## BaZn5 (P6/mmm, no. 191), spin-orbit: if heavy
anisotropic Eliashberg theory in r2SCAN results
anisotropic Eliashberg Tc (r2SCAN, with any spin-orbit correction): 3.0 K

## scandium monoboride (ScB) (R-3m, no. 166), spin-orbit: if heavy
anisotropic Eliashberg theory in r2SCAN results
anisotropic Eliashberg Tc (r2SCAN, with any spin-orbit correction): 0.1 K

## Y3AlSi5 (P-62m, no. 189), spin-orbit: if heavy
anisotropic Eliashberg theory in r2SCAN results
anisotropic Eliashberg Tc (r2SCAN, with any spin-orbit correction): 4.6 K

## V2Mo (P-3m1, no. 164), spin-orbit: if heavy
anisotropic Eliashberg theory in r2SCAN results
anisotropic Eliashberg Tc (r2SCAN, with any spin-orbit correction): 3.3 K

## ScTiN2 (R-3m, no. 166), spin-orbit: if heavy
anisotropic Eliashberg theory in r2SCAN results
anisotropic Eliashberg Tc (r2SCAN, with any spin-orbit correction): 2.1 K

## ZrTi2O (Cmmm, no. 65), spin-orbit: if heavy
anisotropic Eliashberg theory in r2SCAN results
anisotropic Eliashberg Tc (r2SCAN, with any spin-orbit correction): 0.2 K

## VB3 (C2/m), spin-orbit: if heavy
anisotropic Eliashberg theory in r2SCAN results
anisotropic Eliashberg Tc (r2SCAN, with any spin-orbit correction): 0.0 K

## LaCu4P3 (P4/nmm, no. 129)
anisotropic Eliashberg theory in r2SCAN results
anisotropic Eliashberg Tc (r2SCAN, with any spin-orbit correction): 0.0 K

## Li3BO (R-3m, no. 166), spin-orbit: if heavy
anisotropic Eliashberg theory in r2SCAN results
anisotropic Eliashberg Tc (r2SCAN, with any spin-orbit correction): 20.8 K

## LaPdSi3 (I4mm, no. 107), spin-orbit: if heavy
anisotropic Eliashberg theory in r2SCAN results
anisotropic Eliashberg Tc (r2SCAN, with any spin-orbit correction): 0.6 K